Zn$_{2}$SrF$_{6}$ in C2/m was studied in LDA, where its lowest optical phonon at the zone centre (negative if imaginary) equals 39.00 cm⁻¹. Within HSE06, SnAgScS$_{3}$(010) in Cmcm (20.5 Å film) is found to have a calculated band gap of 1.4 eV. A neutral Ga-site vacancy (V$_{\mathrm{Ga}}$) (site 1 of 2) in AlGa$_{2}$InP$_{4}$ in P3m1 (32-atom cell, from the pure elements) was studied in PBEsol (remark: doubtful), where its defect formation energy equals 4.2 eV. Mg2Mo4NiRh5 in I4/mmm was studied in PBEsol, where its density of states within about 0.4 eV of the Fermi level equals 0.670 states/eV per atom and its energy of mixing from MgMo2Rh3 and MgMo2Ni3 in the P4/mmm structure equals 10.58 meV/atom. Within HSE06, Ga$_{7}$P$_{3}$As$_{2}$Sb$_{2}$ in Cm is found to have a calculated widest gap near the Fermi level of 0.301 eV and a calculated gap between filled and empty levels of 0.301 eV. Ag at the Zn position (Ag$_{\mathrm{Zn}}$) (site 1 of 3) in AlZn$_{4}$Au$_{3}$Ca$_{2}$ in C222 (1 in 12) was studied in PBEsol, where its lattice constant a equals 5.750 Å, its lattice constant b equals 5.792 Å, its lattice constant c equals 11.56 Å, its mean distance from the doped site to its 8 nearest neighbours equals 2.796 Å and its change in volume per atom equals 0.662 %. LiCsGeF$_{6}$ in C2 was studied in r²SCAN, where its volume equals 17 Å³/atom. A neutral C vacancy (next to 3 Ta and 3 V) in Ta4VCrC4 in R-3m (40-atom cell, from the pure elements) was studied in PET-OMat-S (machine-learned potential), where its defect formation energy equals 1.5 eV.